Computed values

hexagonal Ti2CSn (P6_3/mmc), at the lattice parameters of Hf2CSn; DFT (PBEsol); theoretical band gap 0.0 eV
monoclinic Fe3NiP4 (Pm); SevenNet-l3i5 (machine-learned potential); formation enthalpy -0.6 eV/atom
orthorhombic WTiO4 (Cmmm); DFT (r2SCAN); electronic DOS in a window of about ±0.2 eV centered on the Fermi energy 0.591 states/eV per atom
trigonal Zn6Te5O (P31m); mBJ; conduction-band effective mass 0.19 m_e